* aqueous reaction in which water, with the aid of H3PO4, breaks the Si-Br bond on post-halogen-etch silicon (modeled as the cluster Si(SiH3)3-Br), with 3 extra explicit water molecules and 1 M etchant, via an associative route: ωB97M-V/C-PCM//B3LYP-D4 (remark: this method missed its lab check; another of the molecules may react from a side branch more easily; rough, as its top isn't a saddle) activation free energy at 25 °C (largest rise from the reactants or any earlier minimum) 34.8 kJ mol⁻¹, log10(k_Eyring/s⁻¹) per bond at 25 °C with 1 mol/L etchant 6.7
* reaction of OH⁻ with the SiGe oxide model cluster Ge(OH)2F-OSiH3 in water that breaks the Ge–O bond, with 3 extra explicit water molecules and 1 M etchant, via an associative route other than the lowest route identified: r2SCAN-D4/SMD//B3LYP-D4 (remark: this method missed its lab check) activation free energy at 25 °C (largest rise from the reactants or any earlier minimum) 45.2 kJ mol⁻¹
* the aqueous cleavage of the Si-O bond of Si(C6H5)(OH)2-OSiH3 (a cluster model of a low-k film or a silane's monolayer) by H3PO4, 3 further explicit waters, etchant at 1 mol/L, associative path: LC-ωPBE-D3(BJ)/SMD//B3LYP-D4 (remark: this method missed its lab check) activation free energy at 25 °C (largest rise from the reactants or any earlier minimum) 64.2 kJ mol⁻¹, log10(k_Eyring/s⁻¹) per bond at 25 °C with 1 mol/L etchant 1.5
* the aqueous cleavage of the Si-Si bond of SiH2(OH)-SiH3 (a cluster model of silicon) by HF with H3O⁺, 3 further explicit waters, etchant at 1 mol/L, its parts already together, an alternative to the lowest path found, associative path: ωB97M-V/C-PCM//B3LYP-D4 (remark: this method missed its lab check) activation free energy at 25 °C (largest rise from the reactants or any earlier minimum) 124.0 kJ mol⁻¹
* HF2⁻-mediated Si–O bond scission in aqueous SiF3-OTi(OH)3 (a molecular model of titanium silicate), with 3 extra explicit water molecules and 1 M etchant, via an associative route other than the lowest route identified: ωB97M-V/C-PCM//B3LYP-D4 (remark: this method missed its lab check; the metal has fewer neighbors than in many solids, so may react far more easily than its film; the metal may hold too few waters; forms with a further bridge, which can be much lower, were left out) activation free energy at 25 °C (largest rise from the reactants or any earlier minimum) 65.5 kJ mol⁻¹
* cleavage of the Si–C bond in Si(OH)3-CH3, a molecular model of low-k organosilicate glass, by the OH⁻ ion in water, with 4 extra explicit water molecules and 1 M etchant, via an associative route: DLPNO-CCSD(T)/CBS//B3LYP-D4 plus ωB97M-V/SMD solvation (remark: this method missed its lab check; B3LYP-D4 and ωB97M-V disagree, so the saddle may be misplaced) activation free energy at 25 °C (largest rise from the reactants or any earlier minimum) 135.9 kJ mol⁻¹, log10(k_Eyring/s⁻¹) per bond at 25 °C with 1 mol/L etchant -11.0
* water-induced Ge–O bond scission in aqueous Ge(OH)3-OGe(OH)3 (a molecular model of GeO2), 1 M etchant, no further explicit water, associative pathway, an alternative to the lowest one found: ωB97M-V/SMD//B3LYP-D4 (remark: this method missed its lab check) activation free energy at 25 °C (largest rise from the reactants or any earlier minimum) 106.9 kJ mol⁻¹
* the aqueous oxidation of the Si-H bond of SiH-H on an edge of a ten-atom cage cut from silicon and capped with H, as on a (100) face (a cluster model of silicon) by H2O2 with NH3, 3 further explicit waters, etchant at 1 mol/L, its parts already together, multistep oxidation: ωB97M-V/C-PCM//B3LYP-D4 (remark: this method missed its lab check; probably too high, as this functional overestimates saddles with a long O-O bond) activation free energy at 25 °C (largest rise from the reactants or any earlier minimum) 115.6 kJ mol⁻¹, log10(k_Eyring/s⁻¹) per bond at 25 °C with 1 mol/L pre-associated etchant -7.5
* aqueous oxidation of the Si-H bond of SiH(CH3)2-H (a cluster model of hydrogen-rich SiC or SiCO) by peracetic acid, 3 additional explicit water molecules, 1 M etchant, single-step oxidation: LC-ωPBE-D3(BJ)/SMD//B3LYP-D4 (remark: this method missed its lab check; B3LYP-D4 and ωB97M-V disagree, so the saddle may be misplaced) activation free energy at 25 °C (largest rise from the reactants or any earlier minimum) 156.3 kJ mol⁻¹, log10(k_Eyring/s⁻¹) per bond at 25 °C with 1 mol/L etchant -14.6
* aqueous cleavage of the Si-O bond of Si(CH2CH2CF3)(OH)2-OSiH3 (a cluster model of a low-k film or a silane's monolayer) by H3PO4, with 3 extra explicit water molecules and 1 M etchant, via an associative route other than the lowest route identified: r2SCAN-D4/SMD//B3LYP-D4 (remark: this method missed its lab check) activation free energy at 25 °C (largest rise from the reactants or any earlier minimum) 73.7 kJ mol⁻¹
* aqueous Si-O scission with HF2⁻ as the etching species (Si(OH)3-OSi(OH)2F cluster for SiO2), with 3 extra explicit water molecules and 1 M etchant, via an associative route other than the lowest route identified: LC-ωPBE-D3(BJ)/SMD//B3LYP-D4 (remark: this method missed its lab check) activation free energy at 25 °C (largest rise from the reactants or any earlier minimum) 52.8 kJ mol⁻¹
* NH3-mediated Si–Ge bond hydrolysis in SiH(GeH3)(OH)–GeH3 (SiGe cluster model) in water, with 3 extra explicit water molecules and 1 M etchant, via an associative route: ωB97M-V/SMD//B3LYP-D4 (remark: this method missed its lab check; ωB97M-V's barriers for Ge and SiGe are far above those from measured etch rates) activation free energy at 25 °C (largest rise from the reactants or any earlier minimum) 49.8 kJ mol⁻¹, log10(k_Eyring/s⁻¹) per bond at 25 °C with 1 mol/L etchant 4.1, log_10 of the second-order transition-state theory rate constant per bond in M⁻¹ s⁻¹ (25 °C, dilute limit) 4.1
* acid hydrolysis of the Hf–N bond by aqueous H3O⁺ in the HfF3-NHHf(OH)3 cluster model of an oxidized hafnium nitride surface, hydrolysis reaction, 3 additional explicit waters, etchant concentration 1 mol/L: ωB97M-V/C-PCM//B3LYP-D4 (remark: this method missed its lab check; the metal has fewer neighbors than in many solids, so may react far more easily than its film; the metal may hold too few waters; ωB97M-V's barriers on metals are below measured ones; forms with a further bridge, which can be much lower, were left out) activation free energy at 25 °C (largest rise from the reactants or any earlier minimum) 83.6 kJ mol⁻¹, log10(k_Eyring/s⁻¹) per bond at 25 °C with 1 mol/L etchant -1.8
* aqueous cleavage of the Si-O bond of Si(OH)3-OB(OH)2 (a cluster model of borosilicate glass) by HF with H3PO4, 3 more waters included explicitly, 1 mol dm⁻³ etchant with its components already associated, proceeds associatively: LC-ωPBE-D3(BJ)/SMD//B3LYP-D4 (remark: this method missed its lab check) activation free energy at 25 °C (largest rise from the reactants or any earlier minimum) 66.7 kJ mol⁻¹, log10(k_Eyring/s⁻¹) per bond at 25 °C with 1 mol/L pre-associated etchant 1.1
* water attack on the Si-O bond of Si(OH)2-O in the Si(OH)2O(SiH2O)2 ring (cluster model for strained SiO2), aided by NH3, in aqueous solution, with 3 extra explicit water molecules and 1 M etchant, via an associative route: r2SCAN-D4/SMD//B3LYP-D4 (remark: this method missed its lab check) activation free energy at 25 °C (largest rise from the reactants or any earlier minimum) 41.5 kJ mol⁻¹, log10(k_Eyring/s⁻¹) per bond at 25 °C with 1 mol/L etchant 5.5
* aqueous Ge-Si scission with HF2⁻ as the etching species (GeH2F-SiH3 cluster for SiGe), with 3 extra explicit water molecules and 1 M etchant, via an associative route: DLPNO-CCSD(T)/CBS//B3LYP-D4 plus ωB97M-V/SMD solvation (remark: this method missed its lab check; rough, as its top isn't a saddle; ωB97M-V's barriers for Ge and SiGe are far above those from measured etch rates) activation free energy at 25 °C (largest rise from the reactants or any earlier minimum) 162.9 kJ mol⁻¹, log10(k_Eyring/s⁻¹) per bond at 25 °C with 1 mol/L etchant -15.7